First-principles data

r2SCAN meta-GGA run on rubidium strontium rhodium fluoride (RbSrRhF6) [#74] finished: 4p orbital population per Rb atom (occupied states) = 6.0, occupied Rb 4p band center relative to the valence band maximum = -8.92 eV, 4d orbital population per Rh atom (occupied states) = 7.1, occupied Rh 4d band center relative to the valence band maximum = -1.96 eV, 2p orbital population per F atom (occupied states) = 5.7, occupied F 2p band center relative to the valence band maximum = -3.85 eV
r²SCAN+U run on magnesium zinc nickel fluoride (MgZnNiF6) [#163] finished: energy above the ground-state hull = 41 meV/atom, density ρ = 4.43 g/cm^3
r2SCAN meta-GGA run on Mg-Pd-Cu compound Mg2Pd3Cu3 [#47] finished: main component V_zz of the EFG tensor at Mg = 0.45 ×10²¹ V/m², Mg quadrupolar asymmetry parameter η_Q = 0.60, abs(C_Q) for Mg = 2.18 MHz, highest zero-field quadrupole resonance frequency of the Mg nuclei = 0.615 MHz
r²SCAN+rVV10 run on Ge5Te6 [#12] finished: closest Ge–Te contact distance = 2.81 Å